Computed values

At the r2SCAN level, the Ni2Re(110) surface (Immm, No. 71) (spin polarization neglected) shows a vacuum work function of 5.24 eV.